HSE06+D3(BJ) predicts that HfVPt2Se8 (P2/m) (spins alternating (100) planes) (remark: doubtful: it includes the strain energy of another functional's geometry) has an energy relative to the ferromagnetically initialized configuration of 9.31 meV per V atom.
r2SCAN meta-GGA predicts that ZrTa2Ti3Sn3 (Amm2) has a Debye temperature (elastic) of 276.8 K.
vdW-DF2 predicts that Au4InSn2Sb (I4/mmm) has a calculated bandgap of 0.0 eV.
DFT (PBEsol) predicts that pseudobrookite-type Sc2TiO5 (under biaxial strain of +0.8% in the (001) plane) has a calculated lowest direct bandgap of 3.211 eV.
MACE-MPA-0 (machine-learned potential) predicts that RhPd4Zn5 (P4/mmm) (uniaxially strained by +1% along [001]) has a mean atomic volume of 14 Å^3/atom.
HSE06 hybrid DFT gives Nb2AlN (P63/mmc) (-1.2% biaxial strain in the (10-10) plane) a calculated bandgap of 0.0 eV.
r2SCAN meta-GGA gives AgCu2In5 (Cm) (under biaxial strain of -0.8% in the (001) plane) a d_max from Ag to its first coordination shell of 3.137 Å and a perpendicular strain ε_⊥ along the (001) normal of 1.299 %.
optB88-vdW gives Ti2SnPtSe8 (P2/m) an electronic density of states near the Fermi level (within about 0.4 eV) of 0.365 states/eV per atom.
HSE06 hybrid DFT predicts that RbTe (P-62m) (at 0.5 GPa) has a relative volume change of -3.935 %.
HISS gives LaNiO6Br (P312) (remark: not the ground state; doubtful) a harmonic mean of the directional hole effective masses of 4.876 m_e.
mTASK gives SbNO (Cc) a conduction-band effective mass of 0.63 m_e.
DFT (PBEsol) predicts that CdPb4S5 (I4/mmm) (remark: without LO-TO splitting) has a highest optical phonon frequency at Γ of 278 1/cm.
PBEsol+DMFT gives Mo3MnSn2C2 (P3m1) a maximum PM-phase persistent d-shell moment of 2.025 μB and a largest unscreened (instantaneous) d-shell local moment of 2.722 μB.
r²SCAN+D3(BJ) predicts that C3H5N9 (P-1) (under biaxial strain of -2% in the (001) plane) has a strain energy of 1.209 meV/atom and an average in-plane stress (σ_xx + σ_yy)/2 (tensile > 0) of -1.033 GPa.
r2SCAN meta-GGA predicts that AlB2P3 (P6_3mc) has a lattice parameter a of 3.387 Å, a c-axis length of 17.37 Å, a volumetric mass density of 2.724 g/cm³ and an avg. NN distance r_NN of 2.038 Å.
PET-OMat-S (machine-learned potential) gives V6AlGa (P-4m2) (under biaxial strain of -0.5% in the (001) plane) (remark: doubtful: this method may have relaxed the cell to another structure than the given one) a strain energy of 0.582 meV/atom and an average in-plane stress (σ_xx + σ_yy)/2 (tensile > 0) of -1.377 GPa.